DFT results

At the PBEsol level, tin tungstate (SnWO₄) (I4₁md, #109) (remark: doubtful: the cell and its end members may not have kept one structure) shows a ΔH_mix relative to SnO₂ (P42/mnm) and WO₂ (P42/mnm) of 107.6 meV per atom.
At the PBE level, Ba3 Ca1 S4 (Pm3̄m, #221) (remark: doubtful: the cell and its end members may not have kept one structure) shows a ΔH_mix relative to CaS (Fm3̄m) and BaS (Fm3̄m) of 81.53 meV per atom.